DFT results

| Compound | Space group | Theory | Remark | E_f [eV atom⁻¹] |
|---|---|---|---|---|
| rhombohedral SnSiGe2 | R3m | SCAN | doubtful: it includes the strain energy of another functional's geometry | 0.1 |